Calculated properties

Formula  Space group  Case  Functional  Remark  Result
V_O near the a-La2O3/a-HfO2 interface  -  5.8 Å into a-La2O3 from interface 2, 4 La neighbors (EF = E_VBM of a-La2O3, μ set by O2 molecules)  HISS  one site in one model; includes a wider rearrangement of the stack; not converged with the cell's size; not checked against measurements  E_f (q = 0) 6.38 eV
gaseous InMe2F  -  name: fluorodimethylindium  binary-encounter-Bethe (BEB) theory on G0W0 levels//ωB97X-D3(BJ)  not checked against measurements  electron energy at the peak of the ionisation cross section 84 eV
the reaction Pt(CH2CHCH2)2* + O* → Pt(CH2CHCH2)(CH2CHCH)* + OH* on Pt(111)  -  -  harmonic transition-state theory on optB88-vdW//rev-vdW-DF2  the same calculation in rev-vdW-DF2 missed its lab check on barriers  200 °C forward rate constant per site at unit coverages, log10(k/s⁻¹) 0.9; 300 °C forward rate constant per site at unit coverages, log10(k/s⁻¹) 3.2; 400 °C forward rate constant per site at unit coverages, log10(k/s⁻¹) 4.8; log10 kb (s⁻¹ per site, unit coverages) at 300 °C 3.3
clean (111)-oriented Cu2O surface  -  C atom (bonded to 2 H, C and S) of intact adsorbed EtSH, surface coverage 0.81 nm⁻²  r²SCAN+rVV10  another termination may be more stable; the surface is metastable, as it has a lower form  d_C-H 1.09 Å; length of the C–C bond 1.52 Å; d_C-S 1.84 Å; z − z(top heavy atom of the adsorbate-free surface) 2.6 Å
Si dangling bond back-bonded to two O atoms and one Si atom near the SiO2/Si0.75Ge0.25(110) interface (Si0.75Ge0.25 strained to Si)  -  1.4 Å into the amorphous SiO2 from interface 1, total charge 0, reaction: Si• + H2 → Si-H + H  HSE06  one path at one site in one model; this method missed its lab check  reaction energy from isolated reactants to isolated products 0.73 eV
amorphous phase of In-Ga-Zn-O with 2:3:1 cation stoichiometry  -  O atom (neighbours Ga at 1.83 Å (which has 3 O), Ga at 1.85 Å (4 O), Ga at 1.87 Å (5 O); 2.45 Å from the defect) at interstitial H (charge -1; as H on metal; nearest metals Ga at 1.6 Å, Ga at 2.3 Å, Ga at 2.5 Å, Ga at 2.7 Å and Ga at 3.0 Å)  r2SCAN  such values missed their lab check; a learned potential made the glass; usually not the lowest form at this charge  C_Q (e²qQ/h) of ¹⁷O 4.57 MHz; asymmetry ηQ of the quadrupole coupling tensor 0.52
α-quartz silica  P3_221  complex formed by a vacant silicon site and oxygen-site sulfur, q = 0, point group C1  RPBE at r²SCAN's lattice  the defect's name may not fit its relaxed structure  mean separation of the defect's sulfur atom from 2 neighbouring oxygen atoms 1.629 Å
surface step HCOOH* → HCO* + OH* on Mo (110) precovered by 2.3 (Cp) per nm²  -  periodic surface cell of 1.75 square nanometres  optB88-vdW//rev-vdW-DF2  the same calculation in rev-vdW-DF2 missed its lab check on clean surfaces' barriers; the clean surface's cell may differ in width  ETS(covered) − ETS(clean), both relative to the gas phase -0.07 eV
monoclinic HfO2  P21/c  Al on Hf's site next to Zr on Hf's site, charge 0, spin 1/2, about C1 symmetry, nucleus: Zr with 7 O at 2.05 to 2.42 Å, part of the defect, 4.75 Å from the atom with the most spin  r²SCAN on HSE06 geometries  a lower, rearranged state exists  ⁹¹Zr nuclear quadrupole coupling constant (NQCC) -37.3 MHz; integrated spin magnetization in the atom's Voronoi volume 0.000 electrons
shorted FeCAP made of (001)-oriented Pca21 HfO2 and Zr(0001) electrodes  -  hcp zirconium constrained to the film's in-plane cell, film 8 cationic layers thick, one domain, sharp interfaces, polarization defined against the cubic fluorite parent  r²SCAN+rVV10  not checked against measurements; the electrode is strained by up to 7.1%; an electrode reconstructed  out-of-plane E-field in the film (negative if depolarizing) 1.3 MV/cm
clean, distorted cubic TaN(100) surface  -  In atom (bonded to 3 C, and to N of the surface) of intact adsorbed InMe3, surface coverage 0.65 nm⁻²  r²SCAN+rVV10  the thin slab distorts; the surface is metastable, as it has a lower form; at best metastable, as a reacted form is lower  d_min(In–C) 2.17 Å; longest In–C bond length 2.23 Å; interatomic distance of the In-N bond (adsorbate to substrate) 2.27 Å; z − z(top heavy atom of the adsorbate-free surface) 1.7 Å
vapor-phase oxidative addition (OA) step CoCl2 + CH4 → CoH(CH3)Cl2  -  -  transition-state theory with Eckart tunneling on ωB97M-V//ωB97X-D3(BJ)  this method missed its lab check on rates; needs a change of spin, so may be far slower; may be far slower at low pressure  log10 reaction rate constant at 100 °C in the infinite-pressure limit (spin-doublet route, k in cm³ molecule⁻¹ s⁻¹) -46.6; log10 reaction rate constant at 200 °C in the infinite-pressure limit (spin-doublet route, k in cm³ molecule⁻¹ s⁻¹) -39.2; log10 reaction rate constant at 300 °C in the infinite-pressure limit (spin-doublet route, k in cm³ molecule⁻¹ s⁻¹) -34.4; log10 reaction rate constant at 400 °C in the infinite-pressure limit (spin-doublet route, k in cm³ molecule⁻¹ s⁻¹) -31.0